First-principles data

Task: estimate the RPBE//rev-vdW-DF2 result for *HCOOH → *COOH + *H over Ru(0001).
Answer: activation barrier from the adsorbed reactant 0.55 eV and energy of the transition state relative to the gas-phase reactant 0.36 eV

Task: estimate the DFT-HSE06 result for the vacancy–vacancy complex (V_Zn–V_Zn) in IGZO in P2/m, no. 10 (Ga and Zn ordered in rows, charge -1, spin 1/2, about C1 symmetry, nucleus: In with 5 O at 2.09 to 2.18 Å, 3.23 Å from the atom with the most spin) (remark: the isotropic part lacks core polarization).
Answer: principal ¹¹⁵In hyperfine value (smallest in size) -4.66 MHz, principal ¹¹⁵In hyperfine value (middle in size) -6.78 MHz and principal ¹¹⁵In hyperfine value (largest in size) -7.03 MHz

Q: What does r2SCAN+rVV10 on rev-vdW-DF2 geometries give for an ordered monolayer of the thiol C8H18S (R-SH → RS* + ½ H2, R = octyl) on clean rhodium (111) surface (remark: this kind of calculation missed its lab check)?
A: The packing density with the lowest energy per molecule (out of 4.02, 4.6 and 5.36) is 4.02 molecules/nm².

Q: What does transition-state theory on r2SCAN+rVV10 give for aniline adsorbed on β-Si3N4(0001) with 6.0 Si-H and 6.0 NH per nm² (1.50 nm² cell, gas at 10 Pa) (remark: not checked against measurements)?
A: The log10 of the equilibrium fractional coverage by the intact molecule, ignoring reactions (250 °C) is -7.5.

Task: estimate the optB88-vdW//r2SCAN+rVV10 result for the reaction SiMe2(NMe2)2 → SiMe2(NMe2)* + NMe2* (SiMe2(NMe2)2 = bis(dimethylamino)dimethylsilane) on bare TiN(100) surface (1.16 nm² cell) (remark: not checked against measurements).
Answer: reaction energy (from the separated reactants to the adsorbed products, with the surface annealed) -1.42 eV

Task: estimate the r2SCAN on r2SCAN+rVV10 geometries result for a C atom (in C2H6Si; bonded to 3 H and Si; one of 2 alike) of the adsorbed product of the step SiMe3* → SiMe2* + Me* (earlier: SiMe3(NMe2) dissociates at its bond to NMe2) on bare Ir(111) (coverage 0.98 per nm²) (remark: the product may have lower forms).
Answer: Bader charge of C (ground state) -0.68 e, Bader charge of C (with the core hole, counting its charge) -1.38 e and adsorbate's gain of Bader electrons with the core hole (which overstates the charge transfer) 0.73

Task: estimate the HSE06 on r2SCAN geometries result for an O atom (bonded to 2 In and 1 Ga; 3.38 Å from the defect) at an O vacancy (charge +2; the missing O was bonded to 1 In and 2 Ga; nearest metals In at 1.8 Å, Ga at 1.9 Å, Ga at 2.2 Å, Ga at 3.5 Å and Zn at 3.7 Å) in non-crystalline In–Ga–Zn oxide with [In]:[Ga]:[Zn] = 1:2:1 (remark: such values missed their lab check; a learned potential made the glass; includes a lasting rearrangement of the glass).
Answer: quadrupole coupling C_Q of ¹⁷O 4.45 MHz

Q: What does HSE06 on r2SCAN+rVV10 geometries give for rutile-structured TiO₂ ((100) film strained 25% of the way to the lattice of RuO2, space group Pnnm) (remark: not checked against measurements; its symmetry isn't settled)?
A: The computed band gap is 3.4 eV.

Q: What does HSE06 ΔSCF on r2SCAN+rVV10 geometries give for a C atom (in C8H8O2Ru; bonded to O and Ru; one of 2 alike) of the adsorbed product of the step Ru(chd)(CO)3 → Ru(chd)(CO)2* + CO (chd = 1,3-cyclohexadiene) on α-cristobalite SiO₂(101) surface with 4.9 single silanol groups per nm² (coverage 0.61 per nm²) (remark: its lab check passed, but had no case like this; the product may have lower forms)?
A: The core-level C 1s binding energy (from the vacuum level of the adsorbate-free surface, calibrated to one measured line) is 292.50 eV.

Task: estimate the DFT-HSE06 result for a Zr interstitial defect in diamond cubic silicon in Fd-3m, no. 227 (charge +1, spin 3/2, about Td symmetry, nucleus: Si with 4 Si at 2.35 to 2.36 Å, 8.06 Å from the atom with the most spin, mean of 24 alike).
Answer: net spin on the atom (in its Voronoi cell) 0.004 electrons, net s spin on the atom (in its PAW sphere) 0.001 electrons and net p spin on the atom (in its PAW sphere) 0.001 electrons

Task: estimate the r2SCAN+rVV10 with PBEsol's Born charges and ε∞ result for perovskite-type SrTiO₃ in which zirconium replaces 1 of the titanium atoms in 4 formula units ((001) film at +1% biaxial strain, space group P1, pseudocubic axes a ≤ b, single domain at 0 K and fixed strain) (remark: this method missed its lab check; for one orientation of the dopants; seems to include a switch that may be irreversible; the cell is polar, so this may be a frozen ferroelectric's response; omits the quantum motion that keeps real SrTiO3 non-polar).
Answer: permittivity between fields of ±1 MV/cm (normal to the film) 175, polarization induced by 1 MV/cm (normal to the film, in the stiffer sense) 4.10 μC/cm² and energy density stored at 1 MV/cm (normal to the film, in the stiffer sense) 1.98 J/cm³

Task: estimate the BEEF-vdW on rescaled rev-vdW-DF2 geometries result for the Al₃Sc(111) slab with one N atom substituted at the Sc site 2.6 Å below its Al/Sc-terminated surface (N relaxes off the site) (remark: the same calculation in rev-vdW-DF2 missed its lab check on pure metals).
Answer: substitution energy (N taken from gaseous NH3 minus 3/2 H2, Sc returned to solid Sc) 2.33 eV and segregation energy (from the like site 4.9 Å deep, negative if this site is favored) -0.23 eV

Task: estimate the one-shot HSE06 on r2SCAN+rVV10 orbitals and geometries result for an unsupported (101) nanosheet comprising 5 cationic layers of t-ZrO₂ (P42/nmc) (indexed on a 3.6 × 3.6 × 5.2 Å cell, with 3 NH3 taken up on each face per 45 Å² cell) (remark: not checked against measurements; it may have no barrier to the lower form; sensitive to the arrangement of H; only metastable; the k-mesh can miss a band edge).
Answer: ionisation energy (mean of both faces) 5.26 eV, electron affinity (mean of both faces) 0.66 eV and computed band gap (counting any surface states) 4.6 eV

Q: What does LAK on r2SCAN geometries give for a Zn atom (bonded to 4 O at 1.90 to 2.06 Å) in non-crystalline In–Ga–Zn oxide with [In]:[Ga]:[Zn] = 2:1:3 (defect-free, quenched sample 2) (remark: such values missed their lab check; a learned potential made the glass)?
A: The quadrupole coupling C_Q of ⁶⁷Zn is -22.3 MHz.

Task: estimate the DFT-PBEsol result for the fcc Cu(110) / fcc Rh(110) junction (listed from the bottom up, matched at 9:8 surface cells, strained by up to 0.1%, each crystal's close-packed rows turned from the last one's by 19°) (remark: the same calculation in r2SCAN missed its lab check; an idealized interface).
Answer: work of adhesion (between the lower Cu and the upper Rh) 3.45 J/m²

Task: estimate the HSE06 on r2SCAN geometries result for an O atom (bonded to 2 Ga and 2 Zn; to 2 Ga and 1 Zn without the defect; 3.83 Å from the defect) at interstitial H (charge -1; as H on metal; nearest metals Ga at 1.6 Å, Zn at 2.0 Å, Ga at 2.6 Å, Ga at 2.9 Å and Ga at 3.0 Å) in non-crystalline In–Ga–Zn oxide with [In]:[Ga]:[Zn] = 1:3:2 (remark: such values missed their lab check; a learned potential made the glass; usually not the lowest form at this charge; the sign means little, as η is near 1).
Answer: quadrupole coupling C_Q of ¹⁷O -3.77 MHz

Q: What does DFT-r2SCAN give for an O atom (bonded to 2 In and 1 Ga at 1.86 to 2.29 Å) in amorphous ternary oxide containing indium and gallium in a mole ratio of 2 to 1 (defect-free, quenched sample 1) (remark: such values missed their lab check; a learned potential made the glass)?
A: The quadrupole coupling C_Q of ¹⁷O is 5.81 MHz and the field-gradient asymmetry η is 0.48.

Task: estimate the HISS result for a substitutional Sr impurity at the Hf site in baddeleyite-type hafnium oxide (net spin 0 μB at charge 0 and 1 μB at charge -1, in a metastable form at charge -1) (remark: one charge is never the lowest (negative U); this method missed its lab check).
Answer: transition level above valence band (0/-1) 2.25 eV and transition level below conduction band (0/-1) 4.32 eV

Q: What does ωB97M-V//ωB97X-D3(BJ) give for the gas-phase protolysis RuCp2 + HCOOH → Ru(HCOO)Cp + CpH?
A: The Eckart tunneling factor at the highest transition state (100 °C) is 1, the Eckart tunneling factor at the highest transition state (200 °C) is 1, the Eckart tunneling factor at the highest transition state (300 °C) is 1 and the Eckart tunneling factor at the highest transition state (400 °C) is 1.

Q: What does DFT-r2SCAN give for fluorine on oxygen's site in a stack of monoclinic HfO₂(001) sandwiched between Ti₃AlC(001) electrodes (2.7 Å from the electrode's outer plane at interface 1, at a site bonded to 2 Hf + 1 Ti, 7.5×10¹³ per cm²) (remark: one site in one model; the defect moves or rebonds away from this site)?
A: The number of Bader electrons that the electrode gains from the defect is 0.10, the length of the F atom's shortest bond, to Hf is 2.07 Å and the Bader charge of the F atom is -0.84 e.

Task: estimate the r2SCAN+rVV10 result for hydroxylated wurtzite ZnO(0001), with 5.6 bridging OH per nm², after adsorbing 5.5 HCl per nm² (1.08 nm² cell) (remark: a rebuilt layer, which a real surface needn't reach; from a provisional projection; the polar slab has an unscreened field).
Answer: mean ICOHP of the intact back bonds to O before the modification (surface Zn bonded to 1 Cl of the added atoms) -2.01 eV and mean ICOHP of the intact back bonds to O after the modification (surface Zn bonded to 1 Cl of the added atoms) -1.96 eV

Q: What does r2SCAN+rVV10 give for a free-standing (010) slab of polar orthorhombic (Pca21) Hf₀.₅Zr₀.₅O₂ with 4 cation layers (polar axis c, Hf and Zr in alternate planes, in-plane lattice relaxed, with areas as cut, bare) (remark: not checked against measurements)?
A: The polar displacement in the film's middle as a share of the bulk's (along the bulk's direction) is 112 %, the polar displacement of the cations relative to the anions in the film's middle (in-plane magnitude) is 0.323 Å and the polar displacement of the cations relative to the anions in the film's middle (out-of-plane magnitude) is 0.000 Å.

Task: estimate the ωB97X-D3(BJ) result for gaseous IrMeCl2⁺ (quartet, cation of: dichloro(methyl)iridium) (remark: a ground state's spin is unsure).
Answer: zero-point energy 1.056 eV, lowest harmonic wavenumber 60 cm-1 and highest harmonic wavenumber 3224 cm-1

Task: estimate the DFT (LDA) result for polar HfO₂ (Pca2_1, No. 29) with 12.5% overall cation-site Y occupancy built up by successively filling adjacent cation layers parallel to the bc plane and 3.12% of the O positions left empty to compensate (stress-free, Hf28Y4O62 cell, uniform polarization reversal with oxygen crossing the cation planes, through Pbcm) (remark: not checked against measurements).
Answer: switching barrier 169.2 meV per formula unit, energy of the reversed state relative to the start, with the dopants left in place 36.7 meV per formula unit and spontaneous polarization (half the charge switched along c) 68.5 μC/cm²

Task: estimate the PBE0-D3(BJ)//ωB97X-D3(BJ) result for the gas-phase reaction SiCl3(CH2CH2CH3) + HOSiH2OSiH2OH → SiCl2(CH2CH2CH3)(OSiH2OSiH2OH) + HCl (second reactant: a molecular model of a pair of neighbouring silanols; surface modeled: silica) (remark: not checked against measurements).
Answer: reaction enthalpy at 298 K -39.8 kJ/mol

Task: estimate the ωB97M-V/SMD//B3LYP-D4 result for the aqueous reaction with reactants H₂O and SiH(SiH₃)(OSiH₃)₂ and products Si(OH)(SiH₃)(OSiH₃)₂ and H₂ (undissociated molecules at 1 mol/L in pure water, no explicit solvent) (remark: checked against only a few measurements).
Answer: Gibbs energy of reaction at 25 °C -91.7 kJ/mol and electronic energy of reaction -81.0 kJ/mol

Q: What does DFT-HSE06 give for a substitutional Ni impurity at the Si site in 4H-silicon carbide (on the hexagonal site of Si, net spin 2 μB at charge 0 and 3 μB at charge -1) (remark: such values missed their lab check)?
A: The relaxation energy (charge 0, from the geometry of charge -1) is 0.26 eV, the Huang Rhys factor (charge 0, from the geometry of charge -1) is 3.8, the effective phonon energy (charge 0, along the 0/-1 configuration coordinate) is 57 meV, the relaxation energy (charge -1, from the geometry of charge 0) is 0.28 eV, the Huang Rhys factor (charge -1, from the geometry of charge 0) is 3.9 and the effective phonon energy (charge -1, along the 0/-1 configuration coordinate) is 61 meV.

Task: estimate the r2SCAN molecular dynamics result for one impact of a neutral 25 eV H atom on pristine W(110) (incident along the normal, aimed at a point 0.1 Å from the highest W atom, on a line that passes 0.10 Å from W at the top and 1.48 Å from W 2.1 Å below the top, slab at 0 K) (remark: not checked against measurements; one trajectory, not a mean; leaves out the loss to the electrons, which may be larger).
Answer: kinetic energy of the reflected H 24.55 eV, share of its energy that the reflected H keeps 98.2 %, exit angle of the reflected H (from the normal) 18 degrees and scattering angle of the reflected H (from its incident direction) 162 degrees

Q: What does PBEsol on rescaled r2SCAN geometries (VASP) give for sulfur on an arsenic site at an antiphase domain boundary lying on (110) in gallium arsenide in F-43m, no. 216 (after sliding sideways from the ideal structure, charge +1, relative to its site in the bulk) (remark: not checked against measurements; the reference site may not be converged)?
A: The site energy (1.1 Å from the fault's middle, beside 1 As and 3 Ga) is 0.414 eV and the site energy (3.0 Å from the fault's middle, beside 4 Ga) is -0.075 eV.

Task: estimate the optB88-vdW//rev-vdW-DF2 result for the elementary step CH₃NH* → CH₃N* + H* on β-Mo₂N(001) (Mo/N termination) (remark: not checked against measurements).
Answer: reaction energy (each species adsorbed separately) -0.18 eV

Task: estimate the PBEsol on HSE06 geometries result for the O–vacancy complex (O_N–V_Si) in sinoite (disilicon dinitride oxide) (charge -2, spin 1/2, about C1 symmetry, nucleus: N with 2 Si at 1.64 Å, 2.73 Å from the atom with the most spin).
Answer: isotropic ¹⁴N hyperfine coupling a 36.3 MHz, axial ¹⁴N hyperfine coupling b (A∥ = a + 2b) 10.9 MHz, quadrupole coupling eQVzz/h of ¹⁴N -1.58 MHz and net spin on the atom (in its Voronoi cell) 0.237 electrons

Task: estimate the rev-vdW-DF2 result for Si in place of one Ru atom 4.2 Å below the Ru/Si-terminated CsCl-type RuSi(110) surface.
Answer: height of Si above the clean surface's top atoms -4.06 Å, displacement of Si from the lattice site 0.19 Å, distance from Si to the nearest Si 2.59 Å, distance from Si to the nearest Ru 2.63 Å, Bader charge of Si 0.12 e and largest displacement of a host atom 0.17 Å